Simulation summary

formula & space group & system & method & remark & result \\
\hline
Y2Sc2AlN5 & Cm & - & PET-OMat-S (machine-learned potential) & without LO-TO splitting & highest zone-center phonon frequency 591 cm⁻¹ \\
InGaO$_{3}$ & Cm & +3% biaxial strain in the (100) plane & PBE & - & energy relative to the unstrained cell 10.73 meV/atom; mean in-plane stress, positive in tension 4.305 GPa \\
SrCaFe$_{2}$Bi$_{4}$ & P4mm & - & PBE & not the ground state; doubtful & lattice constant c 10.87 Å; mean distance from the Fe site to its 4 nearest neighbours 2.762 Å \\
SnSi$_{3}$C$_{4}$ & Amm2 & +0.8% uniaxial strain along [100] & PBE & - & mean electron effective mass 0.30 electron masses \\